{"compound": "YNi4B", "space_group": "P6/mmm", "system": "spin-orbit: if heavy", "method": "DFT-r2SCAN", "electrical resistivity of a square nanowire 8 nm wide at room temperature (r2SCAN, with any SOC correction) [uOhm cm]": 15.4}
{"compound": "GaGe2SbTe6", "space_group": "No. 163", "method": "r²SCAN+rVV10", "formation energy per atom [eV atom⁻¹]": -0.1}